Computed values

Compound; Symmetry; System; expt.; Functional; Remark; Result
Al4TeSe2S; P3m1; on the lattice of Ga4TeSe2S; -; PBEsol+D3(BJ); -; directionally averaged hole effective mass (harmonic mean) 0.318 m₀
AsAl2BN4; Cm; at 4 GPa; -; PBEsol; -; directionally averaged hole effective mass (harmonic mean) 0.979 m₀
La2 O6 Sr1 Zr1; No. 14; -; -; PBE; doubtful; directionally averaged hole effective mass (harmonic mean) 1.810 m₀
beta-Si3N4; P63/m; -; -; PBEsol; -; directionally averaged hole effective mass (harmonic mean) 1.012 m₀
thortveitite (Sc2Si2O7); C2/m; +2% biaxial strain in the (001) plane; -; PBEsol; -; directionally averaged hole effective mass (harmonic mean) 1.984 m₀
ordered In0.5Ga1.5O3; No. 8; under 6 GPa pressure; -; LDA; doubtful; directionally averaged hole effective mass (harmonic mean) 0.856 m₀
Ga1 Se1; -; 2D form; -; PBEsol; -; directionally averaged hole effective mass (harmonic mean) 0.423 m₀
Nb1 O8 Rb3; No. 121; -1.5% biaxial strain parallel to (100); -; r2SCAN; doubtful; directionally averaged hole effective mass (harmonic mean) 4.348 m₀
Cd2SnSiO6; R3; on the lattice of Mg2SnSiO6; -; r²SCAN+D3(BJ); doubtful; directionally averaged hole effective mass (harmonic mean) 1.765 m₀
15R-SiC; No. 160; +2.4% biaxial strain parallel to (0001); unstrained SiC (α, P63mc): hole mass = 1 m_e (weighted average); GFN1-xTB (tight binding); -; "directionally averaged hole effective mass (harmonic mean) 0.759 m₀; strain-induced change in total energy 19.08 meV per atom; mean in-plane stress σ∥ (positive = tensile) 10.83 GPa"
O5 Sb1 Ta1; No. 26; -; -; LAK; doubtful; directionally averaged hole effective mass (harmonic mean) 3.140 m₀
Ge1 Hf2 O8 Zr1; No. 10; -1.5% biaxial strain parallel to (001); -; PBEsol; -; "directionally averaged hole effective mass (harmonic mean) 1.997 m₀; strain-induced change in total energy 5.187 meV per atom; mean in-plane stress σ∥ (positive = tensile) -4.531 GPa"
ordered Hf0.5Ti0.5O2; No. 119; -; -; PBEsol; -; directionally averaged hole effective mass (harmonic mean) 2.435 m₀
pyrite-type RuS2; Pa-3; at 3 GPa; -; r2SCAN; -; directionally averaged hole effective mass (harmonic mean) 0.958 m₀
Ag4FCl3; P4/mmm; -0.5% biaxial strain in the (110) plane; -; PBEsol; -; "directionally averaged hole effective mass (harmonic mean) 0.649 m₀; strain-induced change in total energy 0.280 meV per atom; mean in-plane stress σ∥ (positive = tensile) -0.374 GPa"
Al1 N2 Y1; No. 156; -; -; optB88-vdW; -; "directionally averaged hole effective mass (harmonic mean) 1.710 m₀; Hill-averaged shear modulus GH 40.25 GPa; Young's modulus (Voigt–Reuss–Hill average) 109.4 GPa; C11 192.3 GPa; C12 81.03 GPa"
SrPbTi2O6; Amm2; -; -; r2SCAN; doubtful; directionally averaged hole effective mass (harmonic mean) 0.992 m₀
Mn2 O4 Y1; No. 15; -1% biaxial strain parallel to (001); -; PBE; "not the ground state; doubtful"; directionally averaged hole effective mass (harmonic mean) 2.062 m₀
ordered Sc0.75In0.25N; No. 65; -; -; GLLB-SC; -; directionally averaged hole effective mass (harmonic mean) 0.575 m₀
GeSi2O6; C2; +2% uniaxial strain along [001]; -; PBE; doubtful; directionally averaged hole effective mass (harmonic mean) 3.522 m₀
SnSi3O8; Cmmm; +2% biaxial strain in the (001) plane, other dimensions held; -; PBE; -; "directionally averaged hole effective mass (harmonic mean) 1.477 m₀; mean in-plane stress σ∥ (positive = tensile) 8.293 GPa"
YSc4GaN6; Cm; +0.5% biaxial strain in the (100) plane; -; r2SCAN; -; "directionally averaged hole effective mass (harmonic mean) 0.429 m₀; strain-induced change in total energy 0.682 meV per atom; mean in-plane stress σ∥ (positive = tensile) 2.139 GPa"
monoclinic ZrO2; No. 14; +3% biaxial strain parallel to (001); -; LDA; doubtful; directionally averaged hole effective mass (harmonic mean) 2.302 m₀
Ca2 O6 Ti1 Zr1; No. 123; under 2 GPa pressure; -; PBEsol; doubtful; directionally averaged hole effective mass (harmonic mean) 1.271 m₀